DFT results

| Crystal | System | Method | Remark | Nearest nonbonded approach of adsorbate Cl to surface Si [Å] | Largest change in Si-H bond length on adsorption [Å] | Largest change in Si-Cl bond length on adsorption [Å] |
|---|---|---|---|---|---|---|
| bare Si(111)-(2×2) with adatoms and rest atoms, with adsorbed SiH2Cl2 | coverage 0.65 per nm², intact | r2SCAN+rVV10 | at best metastable, as a reacted form is lower in r2SCAN+rVV10 | 3.87 | 0.004 | 0.003 |